DFT results

rev-vdW-DF2 run on the reaction AlCpI2* → AlCpI* + I* on Al-terminated NiAl(100) finished: length of the breaking Al-I bond in the transition state = 3.68 Å, modulus of the imaginary harmonic frequency of the transition structure on a rigid slab = 18 cm^-1, q_Bader(ads) at the TS = -3.19 e, zero-point energy contribution to the forward activation barrier = -0.01 eV
rev-vdW-DF2 run on the reaction AlI3* → AlI2* + I* on Al-terminated γ-TiAl(110) precovered with 17.5 Al per nm², 1.37 nm² cell finished: length of the breaking Al-I bond in the transition state = 2.86 Å, modulus of the imaginary harmonic frequency of the transition structure on a rigid slab = 25 cm^-1, q_Bader(ads) at the TS = -1.07 e, zero-point energy contribution to the forward activation barrier = -0.01 eV